Calculated properties

DFT (r2SCAN) predicts that Ca2GeRh3 in R-3m has an elastic stiffness C11 of 208 GPa, an elastic stiffness C12 of 74.4 GPa, an elastic stiffness C13 of 85.5 GPa, an elastic stiffness C33 of 214 GPa, an elastic stiffness C44 of 38.7 GPa and an elastic stiffness C14 of 8.6 GPa. r²SCAN+rVV10 gives C12H12N2O2 in P21/c an elastic stiffness C46 of 2.0 GPa. DFT (r2SCAN) gives Y4AlGe3 in Pmm2 an elastic stiffness C11 of 157 GPa, an elastic stiffness C12 of 61.6 GPa, an elastic stiffness C13 of 23.4 GPa, an elastic stiffness C22 of 145 GPa, an elastic stiffness C23 of 39.8 GPa and an elastic stiffness C33 of 179 GPa. DFT (r2SCAN) predicts that CuNiSc in Cmcm has an elastic stiffness C11 of 190 GPa, an elastic stiffness C12 of 99.5 GPa, an elastic stiffness C13 of 115 GPa, an elastic stiffness C22 of 175 GPa, an elastic stiffness C23 of 86.5 GPa and an elastic stiffness C33 of 172 GPa.